Calculated properties

1. cubic AlTi<sub>3</sub> [Pm-3m], at the lattice parameters of Ti<sub>3</sub>In: HSE06 density of electronic states g(E) within roughly 0.2 eV on either side of the Fermi level 0.701 states/eV per atom
2. tetragonal ordered HgGe<sub>0.5</sub>Si<sub>0.5</sub>Bi<sub>2</sub> [I-4]: LDA density of electronic states g(E) within roughly 0.2 eV on either side of the Fermi level 0.191 states/eV per atom
3. hexagonal V<sub>2</sub>W<sub>3</sub>C<sub>5</sub> [P-6m2]: HSE06 density of electronic states g(E) within roughly 0.2 eV on either side of the Fermi level 0.347 states/eV per atom
4. A15 PtTi<sub>3</sub>, [001], [110] shear strain component = +4.5%: LDA density of electronic states g(E) within roughly 0.2 eV on either side of the Fermi level 1.250 states/eV per atom
5. monoclinic CdCu<sub>2</sub>GeSeTe<sub>3</sub> [Cm], +1.5% biaxial strain parallel to (001), zero out-of-plane strain: SG4 density of electronic states g(E) within roughly 0.2 eV on either side of the Fermi level 0.056 states/eV per atom, strain energy 4.174 meV per atom, average in-plane normal stress (+ tensile, − compressive) 1.714 GPa
6. cubic Zn<sub>2</sub>AuZr [Fm-3m]: HSEsol+SOC density of electronic states g(E) within roughly 0.2 eV on either side of the Fermi level 0.405 states/eV per atom, mean Fermi velocity ⟨v<sub>F</sub>⟩ 5.617 10⁵ m/s
7. tetragonal InAgAuPd [I-4m2], -3.6% biaxial strain parallel to (100), zero out-of-plane strain: TM density of electronic states g(E) within roughly 0.2 eV on either side of the Fermi level 0.357 states/eV per atom, mean Fermi velocity ⟨v<sub>F</sub>⟩ 9.559 10⁵ m/s, strain energy 48.67 meV per atom, average in-plane normal stress (+ tensile, − compressive) -14.14 GPa
8. cubic Al<sub>4</sub>NbTi [F-43m]: r2SCAN density of electronic states g(E) within roughly 0.2 eV on either side of the Fermi level 0.443 states/eV per atom, G<sub>VRH</sub> 105.1 GPa, isotropic Young's modulus in the Voigt–Reuss–Hill (VRH) scheme 251.0 GPa, elastic stiffness constant C<sub>11</sub> 289.0 GPa, elastic stiffness constant C<sub>12</sub> 60.48 GPa, elastic stiffness constant C<sub>44</sub> 99.42 GPa
9. tetragonal FeMgO<sub>2</sub> [P4/mmm]: BLYP density of electronic states g(E) within roughly 0.2 eV on either side of the Fermi level 0.650 states/eV per atom, mean Fermi velocity ⟨v<sub>F</sub>⟩ 1.920 10⁵ m/s, spin polarization ratio near the Fermi energy -95.81 %, largest single-site spin moment (m<sub>max</sub>) 3.573 Bohr magnetons
10. WRu2Cu [Fm-3m]: LDA density of electronic states g(E) within roughly 0.2 eV on either side of the Fermi level 1.034 states/eV per atom, mean Fermi velocity ⟨v<sub>F</sub>⟩ 3.279 10⁵ m/s
11. orthorhombic Pt<sub>2</sub>YLa [Amm2]: LDA density of electronic states g(E) within roughly 0.2 eV on either side of the Fermi level 0.674 states/eV per atom, mean Fermi velocity ⟨v<sub>F</sub>⟩ 4.810 10⁵ m/s
12. δ′-Ti<sub>2</sub>N: WC density of electronic states g(E) within roughly 0.2 eV on either side of the Fermi level 0.421 states/eV per atom
13. rhombohedral GaRuSr<sub>2</sub> [R3m], +0.75% (0001) biaxial strain: HSE06 density of electronic states g(E) within roughly 0.2 eV on either side of the Fermi level 0.620 states/eV per atom, mean Fermi velocity ⟨v<sub>F</sub>⟩ 4.942 10⁵ m/s, strain energy 1.500 meV per atom, average in-plane normal stress (+ tensile, − compressive) 0.821 GPa
14. monoclinic CrTa<sub>5</sub> [C2/m], ε_[001] = +1%, uniaxial: HSEsol density of electronic states g(E) within roughly 0.2 eV on either side of the Fermi level 0.836 states/eV per atom, strain energy 0.916 meV per atom, axial stress under uniaxial loading (tensile positive) 1.947 GPa
15. trigonal Pd<sub>2</sub>Pt [P-3m1]: HISS+SOC density of electronic states g(E) within roughly 0.2 eV on either side of the Fermi level 0.932 states/eV per atom, mean Fermi velocity ⟨v<sub>F</sub>⟩ 4.358 10⁵ m/s
16. cubic Pd<sub>3</sub>Co [Pm-3m]: r²SCAN+rVV10 density of electronic states g(E) within roughly 0.2 eV on either side of the Fermi level 1.483 states/eV per atom, spin polarization ratio near the Fermi energy -79.64 %, largest single-site spin moment (m<sub>max</sub>) 2.246 Bohr magnetons; vs observed: Pd3Co (phase not stated): ordered moment 2 μB (for Co, neutron diffraction)
17. orthorhombic In<sub>4</sub>N<sub>3</sub>As [Pmm2]: rMS-RPBEl density of electronic states g(E) within roughly 0.2 eV on either side of the Fermi level 0.095 states/eV per atom
18. orthorhombic NbHf<sub>3</sub>CN<sub>3</sub> [Immm]: rev-vdW-DF2 density of electronic states g(E) within roughly 0.2 eV on either side of the Fermi level 0.286 states/eV per atom
19. Hf2Zr2CN3 [P3m1]: HSE06 density of electronic states g(E) within roughly 0.2 eV on either side of the Fermi level 0.204 states/eV per atom
20. tetragonal ordered TaTiGe<sub>0.5</sub>Si<sub>0.5</sub> [P4mm], [110], [001] shear strain component = +0.75%: HISS+SOC density of electronic states g(E) within roughly 0.2 eV on either side of the Fermi level 0.362 states/eV per atom, strain energy 0.225 meV per atom, shearing stress (τ) 0.623 GPa
21. orthorhombic AlRu<sub>5</sub>W<sub>2</sub> [Amm2]: SOGGA density of electronic states g(E) within roughly 0.2 eV on either side of the Fermi level 0.816 states/eV per atom
22. LaPdCuGa [R3m]: r²SCAN+rVV10 density of electronic states g(E) within roughly 0.2 eV on either side of the Fermi level 0.630 states/eV per atom, mean Fermi velocity ⟨v<sub>F</sub>⟩ 4.570 10⁵ m/s
23. Ti2Nb2C3 [I4/mmm], on the lattice of Ti2W2C3: HSE06 density of electronic states g(E) within roughly 0.2 eV on either side of the Fermi level 0.416 states/eV per atom
24. Sc2ZrN3 [P-3m1]: r²SCAN+SOC density of electronic states g(E) within roughly 0.2 eV on either side of the Fermi level 0.167 states/eV per atom
25. trigonal HfSeTe [P3m1], pressurized to 1.5 GPa: rVV10 density of electronic states g(E) within roughly 0.2 eV on either side of the Fermi level 0.247 states/eV per atom
26. cubic GaRhRuNb [F-43m]: PBEsol density of electronic states g(E) within roughly 0.2 eV on either side of the Fermi level 1.056 states/eV per atom, mean Fermi velocity ⟨v<sub>F</sub>⟩ 2.371 10⁵ m/s
27. tetragonal GaRh<sub>2</sub>Hf [I4/mmm]: HSE06 density of electronic states g(E) within roughly 0.2 eV on either side of the Fermi level 0.201 states/eV per atom, mean Fermi velocity ⟨v<sub>F</sub>⟩ 8.877 10⁵ m/s, G<sub>VRH</sub> 87.68 GPa, isotropic Young's modulus in the Voigt–Reuss–Hill (VRH) scheme 230.5 GPa, elastic stiffness constant C<sub>11</sub> 282.0 GPa, elastic stiffness constant C<sub>12</sub> 168.1 GPa
28. Sn5Ge4Si [Imm2]: BLYP density of electronic states g(E) within roughly 0.2 eV on either side of the Fermi level 0.139 states/eV per atom
29. RhCuAl2 [Pmmm], on the lattice of AgCuAl2: GAM density of electronic states g(E) within roughly 0.2 eV on either side of the Fermi level 0.379 states/eV per atom, mean Fermi velocity ⟨v<sub>F</sub>⟩ 6.839 10⁵ m/s
30. rhombohedral InNi<sub>2</sub>Ba<sub>2</sub> [R-3m], pressurized to 2 GPa: r2SCAN density of electronic states g(E) within roughly 0.2 eV on either side of the Fermi level 1.045 states/eV per atom
31. cubic CoGe<sub>2</sub> [Fm-3m]: LDA density of electronic states g(E) within roughly 0.2 eV on either side of the Fermi level 0.436 states/eV per atom, mean Fermi velocity ⟨v<sub>F</sub>⟩ 6.180 10⁵ m/s
32. hexagonal CuSrGe [P6<sub>3</sub>/mmc], +1.6% (11-20) biaxial strain: r²SCAN+D3(BJ)-ATM density of electronic states g(E) within roughly 0.2 eV on either side of the Fermi level 0.672 states/eV per atom, strain energy 3.615 meV per atom, average in-plane normal stress (+ tensile, − compressive) 1.532 GPa